DFT results

According to DD-PBE0 on HSE06 geometries, Al on Si's site next to interstitial H in α-quartz SiO2 (P3221) (charge -1, spin 1/2, about C1 symmetry, nucleus: O with 1 Si at 1.57 Å and 1 Al at 1.73 Å, 2.24 Å from the atom with the most spin) (remark: this charge is never the stable one) has a ¹⁷O Fermi contact term of -45.0 MHz, a ¹⁷O anisotropic hfi parameter (A∥ − a)/2 of -5.53 MHz, a CQ(¹⁷O) of -3.82 MHz and a spin density integrated over the atom's Voronoi cell of 0.032 electrons.
At the r2SCAN on HSE06 geometries level, Cr on Hf's site in monoclinic HfO2 (P21/c) (charge +1, spin 1/2, about C1 symmetry, nucleus: O with 1 Cr at 1.83 Å and 2 Hf at 2.10 to 2.12 Å, 1.83 Å from the atom with the most spin) (remark: in a test radical the isotropic part was over 25% off the all-electron value) shows a ¹⁷O Fermi contact term of 3.31 MHz and a ¹⁷O anisotropic hfi parameter (A∥ − a)/2 of -5.66 MHz.